Computed values

r²SCAN on HSE06 geometries gives the yttrium–vacancy complex (Y_Hf–V_O) in hafnon (hafnium orthosilicate) (charge 0, spin 1/2, about Cs symmetry, nucleus: Hf with 8 O at 2.09 to 2.27 Å, 3.64 Å from the atom with the most spin) (remark: this charge is never the stable one; the isotropic part lacks core polarization) an A_iso(¹⁷⁷Hf) of 25.2 MHz and a ¹⁷⁷Hf anisotropic hyperfine parameter b (A∥ = a + 2b) of 2.03 MHz.
hybrid DFT (HSE06) predicts that the lanthanum–tantalum complex (La_Hf–Ta_Hf) in monoclinic hafnium dioxide (P21/c) (charge -1, spin 1/2, about C1 symmetry, nucleus: Hf with 7 O at 2.04 to 2.24 Å, 3.5 Å from the atom with the most spin) (remark: hardly checked against measurements for such a metal; the isotropic part lacks core polarization) has an A_iso(¹⁷⁷Hf) of 5.83 MHz and a ¹⁷⁷Hf anisotropic hyperfine parameter b (A∥ = a + 2b) of -0.23 MHz.
DD-PBE0 on HSE06 geometries gives Al on Zr's site next to C on O's site in HfZrO4 (Pc) (polar orthorhombic phase, Hf and Zr in alternate (001) planes, charge 0, spin 1/2, on the O site with 1 Hf and 2 Zr at a mean 2.11 Å, about C1 symmetry, nucleus: Hf with 7 O at 2.09 to 2.24 Å, 3.11 Å from the atom with the most spin) (remark: the isotropic part lacks core polarization) an A_iso(¹⁷⁷Hf) of 22.0 MHz and a ¹⁷⁷Hf anisotropic hyperfine parameter b (A∥ = a + 2b) of 1.30 MHz.
hybrid DFT (HSE06) predicts that Hf on Al's site next to Li on Al's site in wurtzite AlN (P63mc) (charge 0, spin 1/2, about C1 symmetry, nucleus: Hf with 5 N at 1.97 to 2.81 Å, part of the defect, 4.45 Å from the atom with the most spin) (remark: the isotropic part lacks core polarization) has an A_iso(¹⁷⁷Hf) of -0.42 MHz and a ¹⁷⁷Hf anisotropic hyperfine parameter b (A∥ = a + 2b) of 0.37 MHz.
r²SCAN on HSE06 geometries gives Hf on Si's site next to Hf on Si's site in alpha-quartz SiO2 (P3221) (charge +1, spin 1/2, about C1 symmetry, nucleus: Hf with 6 O at 1.90 to 2.84 Å, part of the defect, 2.14 Å from the atom with the most spin) (remark: the isotropic part lacks core polarization) an A_iso(¹⁷⁷Hf) of -31.4 MHz and a ¹⁷⁷Hf anisotropic hyperfine parameter b (A∥ = a + 2b) of -0.30 MHz.
r²SCAN on HSE06 geometries gives Al on Ge's site next to Hf on Ge's site in α-quartz GeO2 (P3121) (charge 0, spin 1/2, about C1 symmetry, nucleus: Hf with 4 O at 1.91 to 2.03 Å, part of the defect, 2.03 Å from the atom with the most spin) (remark: HSE06, which gave the structure, may spread the hole too far; the isotropic part lacks core polarization) an A_iso(¹⁷⁷Hf) of -23.0 MHz and a ¹⁷⁷Hf anisotropic hyperfine parameter b (A∥ = a + 2b) of 4.51 MHz.